DFT results

Zr3S3Se2Te (P3m1, no. 156), ε_biax = -1.6% in the (0001) plane by r2SCAN+D3(BJ) (remark: without LO-TO splitting) => top optical phonon 343 cm⁻¹
ordered In0.6Ga0.2Al0.2N (R3m, no. 160) by DFT-PBEsol => bulk modulus 153 GPa
AlAu4Mg3 (P4/mmm, no. 123) by DFT-HSE06 => density of states within about 0.2 eV of the Fermi level 0.258 states/eV per atom
Co6VTa (Cmmm, no. 65) by SevenNet-0 (machine-learned potential) (remark: without LO-TO splitting) => top optical phonon 251 cm⁻¹